Formula  System  Method  Remark  Result
indium monoarsenide  Co incorporated on the In sublattice, charge state -1, 3 unpaired electrons, free-carrier scattering neglected, defect concentration 1 × 10²⁰ cm⁻³  r2SCAN + T-matrix and Boltzmann transport  this method missed its lab check on dopants that give free carriers; the defect's scattering is probably a little low; leaves out scattering by the defect's spin or reorientation; the host's gap nearly or wholly closes in this functional  mean phonon-defect scattering rate from the force-constant change alone (0.5 THz) 0.029 ns⁻¹; mean phonon-defect scattering rate from the force-constant change alone (1 THz) 0.81 ns⁻¹; mean phonon-defect scattering rate from the force-constant change alone (1.5 THz) 14 ns⁻¹; mean phonon-defect scattering rate from the force-constant change alone (2 THz) 39 ns⁻¹
cubic boron monoarsenide  interstitial Fe atom, charge state +1, 3 unpaired electrons, free-carrier scattering neglected, defect concentration 1 × 10²⁰ cm⁻³  PBEsol (partly with r2SCAN force constants) + T-matrix and Boltzmann transport  the same calculation in r2SCAN missed its lab check on dopants that give free carriers; leaves out scattering by the defect's spin or reorientation; rough, as its electronic state depends on the k-points; sensitive to a small gap between the defect's levels  mean phonon-defect scattering rate from the force-constant change alone (1.5 THz) 0.15 ns⁻¹; mean phonon-defect scattering rate from the force-constant change alone (2 THz) 0.56 ns⁻¹; mean phonon-defect scattering rate from the force-constant change alone (3 THz) 5.0 ns⁻¹; mean phonon-defect scattering rate from the force-constant change alone (4 THz) 57 ns⁻¹; mean phonon-defect scattering rate from the force-constant change alone (6 THz) 66 ns⁻¹; mean phonon-defect scattering rate from the force-constant change alone (8 THz) 63 ns⁻¹